Bi5 O12 Sb1 W1 [P1], under biaxial strain of +3% in the (010) plane by DFT-PBEsol → energy relative to the unstrained cell 10.21 meV/atom, mean in-plane stress, positive in tension 3.334 GPa